Calculated properties

SnGe7 (Cm), -1% biaxial strain in the (001) plane by GGA-PBE -> density of states within about 0.2 eV of the Fermi energy 0.043 states/eV per atom, strain energy Es 1.783 meV per atom, direction-averaged in-plane stress σip (positive for tension) -1.137 GPa
WTaS₄ (P6̄m2), (0001) plane strained biaxially by -1.5% by DFT-LDA -> density of states within about 0.2 eV of the Fermi energy 0.398 states/eV per atom
Ni3Si (Pm-3m), at 5 GPa by revPBE (remark: doubtful) -> density of states within about 0.2 eV of the Fermi energy 0.479 states/eV per atom
TiZrHfN₃ (P3m1) by RPBE -> density of states within about 0.2 eV of the Fermi energy 0.365 states/eV per atom
Pt₂Mn₃Mo₃ (P6̄m2), +2.4% strain applied along the [11̄00] axis by GGA-PBE -> density of states within about 0.2 eV of the Fermi energy 0.964 states/eV per atom
HfNiGe2Si2 (F222) by r²SCAN -> density of states within about 0.2 eV of the Fermi energy 0.536 states/eV per atom
NiSi (P4/mmm) by rSCAN -> density of states within about 0.2 eV of the Fermi energy 0.383 states/eV per atom
Fe₄NaKAs₄ (Cmmm), non-spin-polarized by DFT-LDA -> density of states within about 0.2 eV of the Fermi energy 1.067 states/eV per atom
Ga₄ZnNi (C2/m), (001) plane strained biaxially by -0.75% by GGA-PBE -> density of states within about 0.2 eV of the Fermi energy 0.317 states/eV per atom
Ga₂CdPdNa (P4/nmm) by rSCAN (remark: doubtful) -> density of states within about 0.2 eV of the Fermi energy 0.306 states/eV per atom
AlRh₄Zr₂Sb (R3̄m), (0001) plane strained biaxially by -2% by GGA-PBEsol -> density of states within about 0.2 eV of the Fermi energy 0.358 states/eV per atom, strain energy Es 11.29 meV per atom, direction-averaged in-plane stress σip (positive for tension) -5.694 GPa
Ni₂CoSi₆ (Immm), (001) plane strained biaxially by -0.5% by GGA-PBEsol -> density of states within about 0.2 eV of the Fermi energy 0.134 states/eV per atom
La2RuAlO6 (I4/m), -0.75% biaxial strain in the (001) plane by GGA-PBEsol -> density of states within about 0.2 eV of the Fermi energy 0.432 states/eV per atom, spin polarization ratio near the Fermi energy -83.13 %, largest single-site spin moment (m_max) 0.701 μ_B, strain energy Es 1.452 meV per atom, direction-averaged in-plane stress σip (positive for tension) -2.612 GPa
Bi2Pd (I4/mmm) by optB88-vdW -> density of states within about 0.2 eV of the Fermi energy 0.456 states/eV per atom, ⟨vF⟩ 8.244 10⁵ m/s, shear modulus (VRH average) 12.90 GPa, Young's modulus E in the Hill approximation 35.66 GPa, elastic stiffness constant C11 80.82 GPa, elastic stiffness constant C12 49.06 GPa
HfNi2Si2 (I4/mmm), -1% uniaxial strain along [001] by PW91 -> density of states within about 0.2 eV of the Fermi energy 0.500 states/eV per atom
InCo3BiS2 (R-3m), -1.5% biaxial strain in the (0001) plane by GGA-PBEsol -> density of states within about 0.2 eV of the Fermi energy 0.502 states/eV per atom, spin polarization ratio near the Fermi energy 25.86 %, largest single-site spin moment (m_max) 0.276 μ_B, strain energy Es 5.372 meV per atom, direction-averaged in-plane stress σip (positive for tension) -3.630 GPa
WZrSi₄ (C2/m) by GGA-PBEsol -> density of states within about 0.2 eV of the Fermi energy 0.312 states/eV per atom
InZr₂C MAX phase, (0001) plane strained biaxially by +3% by WC -> density of states within about 0.2 eV of the Fermi energy 0.308 states/eV per atom
Ni₂Pt₃Co₃ (Pmm2) by GGA-PBEsol -> density of states within about 0.2 eV of the Fermi energy 1.185 states/eV per atom, spin polarization ratio near the Fermi energy -61.75 %, largest single-site spin moment (m_max) 1.786 μ_B
WVS₂Se₂, free-standing 2D crystal, using the NbWS₂Se₂ cell parameters by DFT-LDA -> density of states within about 0.2 eV of the Fermi energy 0.536 states/eV per atom
ordered Ta₀.₄Nb₀.₆N (Immm) by r²SCAN (remark: doubtful) -> density of states within about 0.2 eV of the Fermi energy 0.315 states/eV per atom
Cu₂Au (P3̄m1), -2% strain applied along the [0001] axis by PW91+SOC -> density of states within about 0.2 eV of the Fermi energy 0.286 states/eV per atom, ⟨vF⟩ 10.47 10⁵ m/s
rock-salt InN (Fm3̄m), external pressure of 3 GPa by GGA-PBE (remark: doubtful) -> density of states within about 0.2 eV of the Fermi energy 0.011 states/eV per atom
Ni₂PdCoSi₂Ge₂ (Pm) by DFT-LDA -> density of states within about 0.2 eV of the Fermi energy 0.288 states/eV per atom